- gas-phase dissociative ionization e⁻ + GeMe3(NEtMe) → GeMe3 + NEtMe⁺ (rearranged) + 2 e⁻: ωB97M-V//ωB97X-D3(BJ) (remark: not checked against measurements) thermochemical threshold E_th(0 K) 8.38 eV
- wurtzite AlN with Ca on 16.7% of the cation sites and Si on 16.7% of the cation sites, (0001) film at -3% biaxial strain, one quasi-random Al32Ca8Si8N48 cell, single domain: r2SCAN (remark: not checked against measurements; functionals disagree widely) e33 0.13 C/m2
- selenium–palladium neutral-atom pair in isolation, lowest-energy electronic solution found, interaction potential in units of the bare nucleus–nucleus Coulomb energy: scalar-relativistic r2SCAN (remark: not checked against measurements) Coulomb screening factor for atoms 0.8 Å apart 0.0161, Coulomb screening factor for atoms 0.9 Å apart 0.0113, Coulomb screening factor for atoms 1 Å apart 0.00774, Coulomb screening factor for atoms 1.1 Å apart 0.00520, Coulomb screening factor for atoms 1.2 Å apart 0.00346, Coulomb screening factor for atoms 1.3 Å apart 0.00227
- 3C-SiC (space group F-43m), Sc incorporated on the C sublattice, defect charge +1, off-center Sc resembling an interstitial next to a vacancy, scattering by free carriers excluded, 1e20 defects per cm³, at 300 K within the RTA: r2SCAN + T-matrix and Boltzmann transport (remark: this method missed its lab check on dopants that give free carriers; the defect's scattering is probably a little low; may not be converged in the phonon mesh) frequency below which phonons carry 50% of the heat 1.9 THz, phonon MFP at 50% thermal conductivity accumulation 4300 nm
- aqueous [Fe(CN)3(H2O)3], octahedral, doublet, ligand bound by 3 C; ligand, in any protonation state: cyanide: ωB97M-V/SMD//B3LYP-D4 with 12 explicit outer waters Σq_IAO(outer H2O) 0.37 e
- silicon dangling bond backed by two Si and one Ge near the interface of HfO2/SiO2 on Si0.5Ge0.5(001) biaxially strained to Si, 0.5 Å into the Si0.5Ge0.5 from interface 1, the upper (001) face of Si0.5Ge0.5 against SiO2, total charge 0, reaction: Si• + H2 → Si-H + H: r2SCAN+rVV10 + transition-state theory with a kT/h prefactor (remark: one path at one site in one model; the bonds that change differ from those named; the released atom ends up bonded, not free; the same calculation in HSE06 missed its lab check) order of magnitude, log10(k/s⁻¹), of the forward rate with zero-point vibrational energy correction at 125 °C -3.6, order of magnitude, log10(k/s⁻¹), of the forward rate with zero-point vibrational energy correction at 400 °C 3.4, log10(k_reverse [s⁻¹]) at 125 °C, incl. ZPE -0.6, log10(k_reverse [s⁻¹]) at 400 °C, incl. ZPE 5.1
- the gas-phase dissociative ionization e⁻ + RhF(NH2) → RhF + NH2⁺ + 2 e⁻: B2GP-PLYP-D3(BJ)//ωB97X-D3(BJ) (remark: not checked against measurements; a ground state's spin is unsure) thermochemical threshold E_th(0 K) 13.85 eV
- gas-phase dissociation SiMe2(NH2)⁻ → SiMe(NH2) + CH3⁻: ωB97M-V//ωB97X-D3(BJ) (remark: not checked against measurements) dissociation energy D_0 2.74 eV